Q: What does r2SCAN give for Ni3P2 (P-4m2, no. 115) (+3% strain along [100], no Poisson relaxation)?
A: The mean nearest-neighbor separation is 2.204 Å, the minimum first-shell distance around P is 2.200 Å and the longest P–X distance (X = first-shell neighbor) is 2.399 Å.

Task: estimate the RPA@r2SCAN result for fluorite-type SnO2.
Answer: total-energy difference E − E_Fd-3m 6.69 meV/atom

Task: estimate the PBEsol result for ordered SnS0.5Se0.5Te (P2, no. 3).
Answer: directionally averaged hole effective mass (harmonic mean) 0.255 m_e and median of the energy distribution of optical transitions 1.780 eV

Q: What does PET-MAD-S 1.6 (machine-learned potential) give for NaInAs (C2/m)?
A: The minimum optical phonon frequency ω_min at the Γ point (imaginary modes negative) is 72.09 1/cm.

Q: What does MACE-MPA-0 (machine-learned potential) give for CoRu2Ni3Si6 (P4mm, no. 99) (remark: without LO-TO splitting)?
A: The maximum zone-center phonon frequency (no LO-TO splitting) is 357 1/cm.

Task: estimate the PET-MAD-S 1.6 (machine-learned potential) result for MgCu2GeSe4 (I-42m, no. 121) (remark: without LO-TO splitting).
Answer: maximum zone-center phonon frequency (no LO-TO splitting) 285 1/cm

Task: estimate the rev-vdW-DF2 result for HgCl2 (Pnma, no. 62).
Answer: ΔH_f -0.73 eV/atom
Experiment gives it a formation enthalpy of -55 kcal/mol (HgCl2 type, 298 K).

Task: estimate the MACE-MPA-0 (machine-learned potential) result for CdSbTe2Cl (C2/m, no. 12).
Answer: Hill-averaged shear modulus G_H 8.27 GPa, polycrystalline Young's modulus (Hill) 20.93 GPa, Poisson's ratio (Voigt–Reuss–Hill average) 0.265, longitudinal wave velocity of the polycrystalline aggregate 2.252 km/s, transverse acoustic velocity v_T in polycrystalline form 1.273 km/s and Debye temperature from elastic constants 129.9 K

Q: What does PET-OMat-S (machine-learned potential) give for Mn5Fe (Cmmm)?
A: The bulk modulus K is 154 GPa.

Q: What does r2SCAN give for ordered HTa0.5Nb0.5O3 (R3, no. 146)?
A: The density is 6.878 g/cc, the mean nearest-neighbor separation is 1.551 Å, the cell length a is 4.652 Å, the length of lattice vector c is 14.37 Å and the average H-site bond length (6 nearest neighbors) is 2.163 Å.

Q: What does rMS-RPBEl give for LuScSe2 (P-3m1, no. 164)?
A: The volume is 21.6 Å3/atom.

Task: estimate the SevenNet-0 (machine-learned potential) result for Nb5Cr4 (I4/mmm).
Answer: minimum optical phonon frequency ω_min at the Γ point (imaginary modes negative) 47.67 1/cm

Task: estimate the LDA result for YFe2C6 (P6/mmm) (on the lattice of YFe2O6).
Answer: electronic density of states near the Fermi level (within about 0.2 eV) 0.684 states/eV per atom, spin polarization near E_F -28.86 % and maximum local spin moment 1.632 Bohr magnetons

Task: estimate the r2SCAN result for KOsO3 (Pm-3m).
Answer: bulk modulus K 219 GPa

Q: What does DD-r2SCANH give for C14H24N2NiO15P4 (C2/c) (at 2 GPa)?
A: The magnetic moment per atom is 0.03 Bohr magnetons per atom.

Q: What does MACE-MPA-0 (machine-learned potential) give for Co12PdRu3 (P-6m2, no. 187) (remark: without LO-TO splitting)?
A: The maximum zone-center phonon frequency (no LO-TO splitting) is 270 1/cm.

Q: What does MACE-MPA-0 (machine-learned potential) give for Y2PtPd3 (R-3m)?
A: The minimum optical phonon frequency ω_min at the Γ point (imaginary modes negative) is 29.34 1/cm.

Task: estimate the r2SCAN+D4 result for C18H4Cl4As4S4 (P-1, no. 2) (+3% [001] uniaxial strain).
Answer: m_e* 2.35 m_e

Q: What does r2SCAN give for ordered EuLaSb0.75As0.25 (Amm2, no. 38)?
A: The magnetic moment per atom is 2.53 Bohr magnetons per atom.

Q: What does LDA give for PtAgCuAl (Pmmm, no. 47) ((001) plane strained biaxially by -1.6%)?
A: The electronic density of states near the Fermi level (within about 0.2 eV) is 0.348 states/eV per atom, the average Fermi velocity is 7.500 10⁵ m/s, the energy difference ΔE with respect to the unstrained lattice is 5.884 meV/atom and the average in-plane stress (tensile positive) is -4.522 GPa.

Task: estimate the PBEsol result for MoCr2InB4 (Pmmm, no. 47).
Answer: bulk modulus K 225 GPa

Task: estimate the PBEsol+SOC result for BaSr2S3 (C2/m, no. 12).
Answer: ΔH_f -2.18 eV/atom

Q: What does GLLB-SC give for C2H6Mg (P21/c) (remark: doubtful)?
A: The directionally averaged hole effective mass (harmonic mean) is 2.651 m_e.

Q: What does PBEsol give for CdAs2 (I4_122, no. 98)?
A: The volume is 24.7 Å3/atom.